When AgInP2Se5S (P1) is calculated with BEEF-vdW, the calculated VBM–CBM gap is 0.7 eV.